Calculated properties

compound; symmetry; case; theory; remark; e²Qq/h of ³³S [MHz]; asymmetry parameter η; atomic spin population (Voronoi partitioning) [electrons]; spin-up minus spin-down s occupation in the atom's PAW sphere [electrons]; Np↑ − Np↓ in the atom's PAW sphere [electrons]; d contribution to the site's PAW-sphere spin magnetisation [electrons]
bixbyite In2O3; Ia-3; S on O's site, charge +3, spin 1/2, about C1 symmetry, nucleus: S with 1 O at 1.59 Å and 3 In at 2.51 to 2.63 Å, part of the defect and with the most spin; DFT-HSE06; this charge is never the stable one; 45.8; 0.65; 0.451; 0.012; 0.302; 0.003